Simulation summary

formula, space group, system, functional, remark, result
beta-Si3N4, P63/m, C on Si's site next to a vacancy of Si, PBE0, the host may rearrange around C_Si–v_Si(-1); C_Si–v_Si can rearrange into a lower defect; v_Si can rearrange into a lower defect, binding energy (positive if they attract) (C_Si(0) + v_Si(-1) → C_Si–v_Si(-1)) 2.00 eV
HfO2, Pca21, pair made of a hydrogen interstitial defect and yttrium replacing hafnium (H_i–Y_Hf), HSE06, -, binding energy (positive if they attract) (Fermi level at mid-gap) 0.26 eV; binding energy (positive if they attract) (Fermi level at the conduction band's bottom) 0.22 eV; binding energy (positive if they attract) (between neutral defects) 5.16 eV
β-Ga2O3, -, pair made of sulfur replacing oxygen and chlorine replacing oxygen (S_O–Cl_O), HSE06, -, binding energy (positive if they attract) (Cl_O(+1) + S_O(+2) → Cl_O–S_O(+3)) -0.42 eV; binding energy (positive if they attract) (Cl_O(+1) + S_O(0) → Cl_O–S_O(+1)) 0.01 eV
α-Al2O3, R-3c, Ge on Al's site next to Hf on Al's site, HSE06, some electrons of Ge_Al–Hf_Al(-4) may be the host's own; Ge_Al–Hf_Al(-4) may not be converged; the host may rearrange around Ge_Al–Hf_Al(-4); some electrons of Ge_Al(-3) may be the host's own; some electrons of Hf_Al(-2) may be the host's own, binding energy (positive if they attract) (Fermi level at the conduction band's bottom) 1.21 eV
HfZrO4, Pc, "Ta on Hf's site next to a vacancy of Hf, an ordered alloy", r²SCAN, the host may rearrange around Ta_Hf–v_Hf(0); the host may rearrange around v_Hf(-1); v_Hf can rearrange into a lower defect, binding energy (positive if they attract) (Ta_Hf(+1) + v_Hf(-1) → Ta_Hf–v_Hf(0)) 0.41 eV
diamond (C), -, pair made of a hydrogen interstitial defect and a monovacancy (H_i–V_C), r²SCAN, -, binding energy (positive if they attract) (v_C(0) + H_i(+1) → v_C–H_i(+1)) 5.13 eV; binding energy (positive if they attract) (v_C(0) + H_i(0) → v_C–H_i(0)) 5.89 eV; binding energy (positive if they attract) (v_C(-1) + H_i(0) → v_C–H_i(-1)) 5.79 eV; binding energy (positive if they attract) (v_C(-1) + H_i(-1) → v_C–H_i(-2)) 5.27 eV
diamond cubic Si, -, pair made of a chromium interstitial defect and a substitutional zinc impurity (Cr_i–Zn_Si), HSE06, -, binding energy (positive if they attract) (Zn_Si(0) + Cr_i(+1) → Zn_Si–Cr_i(+1)) 1.61 eV; binding energy (positive if they attract) (Zn_Si(-1) + Cr_i(+1) → Zn_Si–Cr_i(0)) 1.52 eV; binding energy (positive if they attract) (Zn_Si(-2) + Cr_i(+1) → Zn_Si–Cr_i(-1)) 1.27 eV
InGaZnO4, P2/m, "pair made of a vacancy on the indium sublattice and nitrogen replacing oxygen (V_In–N_O), ordered alloy structure", HSE06, the host may rearrange around v_In(0), binding energy (positive if they attract) (N_O(+1) + v_In(0) → N_O–v_In(+1)) 5.03 eV; binding energy (positive if they attract) (N_O(0) + v_In(0) → N_O–v_In(0)) 3.17 eV
zinc-blende InP, F-43m, pair made of silicon replacing indium and selenium replacing phosphorus (Si_In–Se_P), HSE06, -, binding energy (positive if they attract) (Se_P(+1) + Si_In(+1) → Se_P–Si_In(+2)) -0.58 eV
wurtzite GaN, -, pair made of a vacancy on the nitrogen sublattice and cadmium replacing gallium (V_N–Cd_Ga), HSE06, -, binding energy (positive if they attract) (Fermi level at the valence band's top) 1.69 eV; binding energy (positive if they attract) (Fermi level at mid-gap) 1.77 eV; binding energy (positive if they attract) (Fermi level at the conduction band's bottom) 1.66 eV; binding energy (positive if they attract) (between neutral defects) 4.39 eV
h-BN, -, pair made of a vacancy on the boron sublattice and a nitrogen-on-boron antisite defect (V_B–N_B), HSE06, N_B–v_B(+2) may not be converged; N_B(+2) may not be converged; v_B can rearrange into a lower defect, binding energy (positive if they attract) (N_B(+2) + v_B(0) → N_B–v_B(+2)) 3.87 eV
CuAu-I ordered InGaAs2, P-4m2, "Zn on Ga's site next to Zn on Ga's site, an ordered alloy", HSE06, -, binding energy (positive if they attract) (Fermi level at the valence band's top) -0.29 eV; binding energy (positive if they attract) (Fermi level at mid-gap) -0.29 eV; binding energy (positive if they attract) (Fermi level at the conduction band's bottom) -0.29 eV; binding energy (positive if they attract) (between neutral defects) -0.29 eV
hexagonal La2O3, -, pair made of a vacancy on the lanthanum sublattice and fluorine replacing oxygen (V_La–F_O), r²SCAN, the host may rearrange around F_O–v_La(+1); F_O–v_La can rearrange into a lower defect; the host may rearrange around v_La(0), binding energy (positive if they attract) (F_O(+1) + v_La(0) → F_O–v_La(+1)) 0.35 eV
Ge-I, -, pair made of a substitutional boron impurity and a substitutional aluminum impurity (B_Ge–Al_Ge), HSE06, -, binding energy (positive if they attract) (Al_Ge(-1) + B_Ge(-1) → Al_Ge–B_Ge(-2)) -0.23 eV
4H-SiC, -, pair made of an oxygen interstitial defect and aluminum replacing silicon (O_i–Al_Si), r²SCAN, -, binding energy (positive if they attract) (Al_Si(-1) + O_i(+1) → Al_Si–O_i(0)) 1.24 eV; binding energy (positive if they attract) (Al_Si(-1) + O_i(0) → Al_Si–O_i(-1)) 0.20 eV; binding energy (positive if they attract) (Al_Si(-1) + O_i(-2) → Al_Si–O_i(-3)) -0.64 eV
rhombohedral perovskite LaAlO3, -, pair made of fluorine replacing oxygen and fluorine replacing oxygen (F_O–F_O), HSE06, -, binding energy (positive if they attract) (Fermi level at the valence band's top) -0.20 eV; binding energy (positive if they attract) (Fermi level at mid-gap) -0.20 eV; binding energy (positive if they attract) (Fermi level at the conduction band's bottom) -0.20 eV; binding energy (positive if they attract) (between neutral defects) -0.20 eV
alpha-quartz SiO2, -, pair made of gallium replacing silicon and boron replacing silicon (Ga_Si–B_Si), HSE06, -, binding energy (positive if they attract) (B_Si(0) + Ga_Si(-1) → B_Si–Ga_Si(-1)) 0.75 eV; binding energy (positive if they attract) (B_Si(-1) + Ga_Si(-1) → B_Si–Ga_Si(-2)) -0.99 eV
m-ZrO2, -, pair made of a native oxygen interstitial and a native oxygen interstitial (O_i–O_i), HSE06, -, binding energy (positive if they attract) (Fermi level at mid-gap) -0.07 eV; binding energy (positive if they attract) (Fermi level at the conduction band's bottom) -0.37 eV
zinc-blende GaAs, -, pair made of a vacancy on the gallium sublattice and oxygen replacing arsenic (V_Ga–O_As), HSE06, v_Ga can rearrange into a lower defect, binding energy (positive if they attract) (O_As(+1) + v_Ga(-1) → O_As–v_Ga(0)) 1.59 eV; binding energy (positive if they attract) (O_As(+1) + v_Ga(-2) → O_As–v_Ga(-1)) 1.78 eV; binding energy (positive if they attract) (O_As(+1) + v_Ga(-3) → O_As–v_Ga(-2)) 2.01 eV
rutile GeO2, P42/mnm, Al on Ge's site next to F on O's site, HSE06, -, binding energy (positive if they attract) (Al_Ge(-1) + F_O(+1) → Al_Ge–F_O(0)) 0.69 eV
c-In2O3, -, pair made of tin replacing indium and tin replacing indium (Sn_In–Sn_In), HSE06, -, binding energy (positive if they attract) (Fermi level at the host's own trapped hole's level) -0.42 eV; binding energy (positive if they attract) (Fermi level at mid-gap) -0.42 eV; binding energy (positive if they attract) (Fermi level at the conduction band's bottom) -0.42 eV; binding energy (positive if they attract) (between neutral defects) -0.42 eV
zinc-blende CdTe, -, cadmium divacancy (V_Cd–V_Cd), HSE06, v_Cd–v_Cd can rearrange into a lower defect, binding energy (positive if they attract) (v_Cd(-2) + v_Cd(0) → v_Cd–v_Cd(-2)) 0.57 eV; binding energy (positive if they attract) (v_Cd(-2) + v_Cd(-1) → v_Cd–v_Cd(-3)) -0.14 eV
tungstenite (WS2), P63/mmc, pair made of rhenium replacing tungsten and carbon replacing sulfur (Re_W–C_S), r²SCAN, the donor level of Re_W is probably too deep, binding energy (positive if they attract) (C_S(-1) + Re_W(+1) → C_S–Re_W(0)) 0.70 eV; binding energy (positive if they attract) (C_S(-1) + Re_W(0) → C_S–Re_W(-1)) 0.92 eV